Calculated properties

HSE06 predicts that a $\mathrm{W_{Ge}}$ center in zinc-blende Ge$_{0.5}$Si$_{0.5}$ (remark: spin-orbit coupling matters here, and is left out; less sure for a partly filled d or f shell) has a charge-state transition level (0/-) referenced to the VBM of 0.80 eV and a charge-state transition level (0/-) under the CBM of 0.29 eV.

r2SCAN predicts that N on C's site next to O on C's site in C (space group Fd-3m) (in its lowest form at each charge) has a charge-state transition level (0/-) referenced to the VBM of 3.77 eV, a pressure coefficient of ε(0/-1) − E$_V$ of 4 meV/GPa and a rate of change with pressure of E$_C$ − E$_T$ for the (0/-1) level of 1 meV/GPa.

HISS predicts that Tc on Ga's site in InGaZnO4 (space group P2/m) (with its cations ordered, net spin 3 μB at charge +1 and 4 μB at charge 0) (remark: this method missed its lab check) has a charge-state transition level (+/0) referenced to the VBM of 3.02 eV and a charge-state transition level (+/0) under the CBM of 1.02 eV.

G0W0@r²SCAN + r²SCAN relaxation energies predicts that a $\mathrm{Ni_{Si}}$ center in ordered Ge$_{0.25}$Si$_{0.75}$ (space group P$\bar{4}$m2) (ordered alloy, 1c site with 4 Si nearest neighbors at an average distance of 2.36 Å) (remark: less sure for a partly filled d or f shell; not converged with the cell's size; not checked against measurements) has a charge-state transition level (0/-) referenced to the VBM of 0.56 eV.